Calculated properties

Task: estimate the r²SCAN+rVV10 result for ScFe₂SbS₅ in P2₁/m, monoclinic.
Answer: theoretical density 3.97 g/cc, E_compound − E_competing phases 214 meV atom⁻¹, cohesion energy 4.33 eV per atom and density of states at the Fermi level 0.47 per eV per atom